formula, space group, functional, result
Bi17W3O34, P1, r2SCAN+U, magnetisation μ0M 0.013 T
K2SrNiN6O12, Fm-3, r2SCAN+U, magnetisation μ0M 0.081 T
PdIrNi4, P4/mmm, r²SCAN, magnetisation μ0M 0.64 T; spin polarization P at the Fermi energy -59 %
InAg2La5, I4/mcm, r²SCAN, magnetisation μ0M 0.046 T; spin polarization P at the Fermi energy -1 %
RuNp3Li3S8, R-3m, r²SCAN, magnetisation μ0M 0.37 T; spin polarization P at the Fermi energy 100 %
VNpPaO6, P-31c, r2SCAN+U, magnetisation μ0M 0.47 T
Ca2Fe22O33, P1, r2SCAN+U, magnetisation μ0M 0.52 T
Pu2Cl3F2, C2/m, r²SCAN, magnetisation μ0M 0.78 T
Ac2CeRb3Te6, C2/m, r2SCAN+rVV10, magnetisation μ0M 0.023 T
CsEuN3H6, C2/c, r²SCAN, magnetisation μ0M 0.53 T; spin polarization P at the Fermi energy 82 %
K3VCl6, P21/c, r2SCAN+U+rVV10, magnetisation μ0M 0.085 T
CoTa, P63/mmc, r²SCAN, magnetisation μ0M 0.21 T; spin polarization P at the Fermi energy -42 %
YNiRu2B, P4/mmm, r²SCAN, magnetisation μ0M 0.081 T; spin polarization P at the Fermi energy 47 %
TaFe3Ra3Si2O14, P321, r2SCAN+U, magnetisation μ0M 0.17 T
AgZr2Sc6, P-62m, r²SCAN, magnetisation μ0M 0.077 T; spin polarization P at the Fermi energy 12 %
Cu3CeRb2F12, Cm, r²SCAN, magnetisation μ0M 0.040 T